We ran HSE06 hybrid DFT on a defect pair of a titanium-for-hafnium substitution and a fluorine-for-oxygen substitution in baddeleyite-type hafnia (charge 0, spin 1/2, on the O site with 3 Hf at a mean 2.08 Å, about C1 symmetry, nucleus: O with 1 Ti at 2.00 Å and 2 Hf at 2.04 to 2.11 Å, 2.0 Å from the atom with the most spin) and found that its Np↑ − Np↓ in the atom's PAW sphere is -0.006 electrons.